Computed values

According to r2SCAN on HSE06 geometries, B on Al's site next to Hf on Al's site in wurtzite AlN (P63mc) (charge 0, spin 1/2, about C1 symmetry, nucleus: Al with 4 N at 1.88 to 1.95 Å, 2.87 Å from the atom with the most spin) (remark: the sign means little, as η is near 1) has an e²qQ/h of ²⁷Al of 3.83 MHz.
According to HSE06, aluminum-site niobium in α-Al₂O₃ (charge 0, spin 1, about C3 symmetry, nucleus: Al with 6 O at 1.84 to 1.98 Å, 3.57 Å from the atom with the most spin, mean of 3 alike) (remark: the sign means little, as η is near 1) has an e²qQ/h of ²⁷Al of 2.40 MHz and an EFG asymmetry parameter η of 0.97.